Computed values

When SiMe3Cl adsorbed on bare wurtzite ZnO(10-10) (coverage 0.75 per nm², intact) is calculated with r²SCAN+rVV10 (remark: at best metastable, as a reacted form is lower in r2SCAN+rVV10), the shortest bond from adsorbate Cl to surface Zn is 2.49 Å, the largest change in Si-Cl bond length on adsorption is 0.051 Å and the largest change in Si-C bond length on adsorption is -0.013 Å.